Calculations on IrNiLiO4 in #1 with PBE+U yield a largest on-site spin moment of 1.790 μ_B.
With vdW-DF2, we obtain for Cr2Ni3Zn in P4/mmm (remark: doubtful) a largest on-site spin moment of 0.272 μ_B.
With optB88-vdW+U, we obtain for CuVCl2F in #12 a largest on-site spin moment of 2.668 μ_B.
With LAK, we obtain for VHfO4 in #115 a largest on-site spin moment of 1.104 μ_B.
Calculations on AlAg2Co2As in #156 (+4.5% uniaxial strain along [0001], other dimensions held) with optB86b-vdW (remark: doubtful) yield a largest on-site spin moment of 0.000 μ_B.
Calculations on Fe8Lu2Si in #38 with DFT (PBE) yield a largest on-site spin moment of 2.220 μ_B.
With DFT-LDA, we obtain for MnSe in Pmc21 (-3% uniaxial strain along [100], other dimensions held) a largest on-site spin moment of 3.653 μ_B, a strain energy Es of 4.539 meV per atom and a uniaxial stress (tension positive) of -2.174 GPa.
With DFT (PBEsol), we obtain for a free-standing 2D crystal of FeMnP2O6 (remark: doubtful) a largest on-site spin moment of 4.121 μ_B.